First-principles data

formula & case & method & remark & IR band intensity per simulation cell (electric field along the surface normal) [km/mol] \\
\hline
α-cristobalite SiO2(101) with 4.9 single silanols per nm² & band of the antisymmetric Sn-N stretch of N bonded to two C and Sn (mixed with the skeletal bend at N bonded to two C and Sn; 2 modes per cell) at the reacting site after the step O-SiMe3* + Sn(NMe2)4 → O-Sn(NMe2)3* + SiMe3(NMe2) (earlier: SiMe3(NMe2) binds at O-H and loses NMe2 as HNMe2), 1.6 nm² cell & rev-vdW-DF2 & not checked against measurements; the product may have lower forms & 5.1 \\